Task: estimate the PET-OMat-S (machine-learned potential) result for a neutral Mo-on-Ta antisite (site 2 of 2) in Ta3Mo5 (Cmmm) (32-atom cell, Mo-rich).
Answer: formation energy -0.2 eV

Task: estimate the DFT (r2SCAN) result for a (001)-oriented slab of Bi2Pd5Sr (about 12 Å thick (on the ordered crystal's own axes), with Sb for the outermost Bi).
Answer: work function Φ 4.7 eV

Q: What does SOGGA give for a Ni_{Cr} center (next to 2 Cr and 6 V) in Mn2Cr3V3 (Pmmm) (1 in 12)?
A: The N(E) within ~0.4 eV of EF is 0.733 states/eV per atom.

Task: estimate the TASK result for the (11-20) surface of YCuSi (P63/mmc) (10.2 Å film).
Answer: N(E) within ~0.2 eV of EF 0.274 states/eV per atom

Task: estimate the PET-OMAD-S (machine-learned potential) result for Ta2HfC2 (Immm).
Answer: bulk elastic modulus 218 GPa

Q: What does HISS give for CdInAsS (R3m)?
A: The calculated VBM–CBM gap is 1.2 eV.

Task: estimate the r²SCAN+rVV10 result for a Fe_{Si} center in sillimanite (Al2SiO5) (1 in 4).
Answer: total spin moment ms of the cell 4 μB and largest on-site spin moment 2.972 μB

Q: What does HSE12 give for the (010) surface of La3In2Ga2 (C2/m) (6.2 Å film) (remark: doubtful: it includes the strain energy of another functional's geometry)?
A: The E_surf is 1.0 J/m^2.

Q: What does DFT-PBEsol give for the AlB2-type CrB2(10-11) surface (5.8 Å film)?
A: The N(E) within ~0.2 eV of EF is 0.601 states/eV per atom and the largest on-site spin moment is 0.000 μB.

Q: What does DFT-PBEsol give for Pt2Cu2Ag3 (Fmmm)?
A: The N(E) within ~0.4 eV of EF is 0.433 states/eV per atom and the enthalpy of mixing ΔH_mix from the I4/mmm end members Ag3Cu4 and Ag3Pt4 is -70.40 meV/atom.

Task: estimate the DFT-PBEsol result for a K_{Ba} center in Ga3Au4Ba2Sb (C222) (1 in 6).
Answer: substitutional energy 1.5 eV

Q: What does HISS give for Zr substituting for Ti (next to 5 C and 1 N) in TiHfCN (P4mm) (1 in 12)?
A: The N(E) within ~0.4 eV of EF is 0.209 states/eV per atom.